{"compound": "InAl2P2As", "space_group": "I-4m2", "method": "MS2", "remark": "doubtful: it includes the strain energy of another functional's geometry", "formation energy [eV per atom]": -0.51}
{"compound": "Ni2GaAl", "space_group": "P63/mmc", "method": "r²SCAN", "formation energy [eV per atom]": -0.47}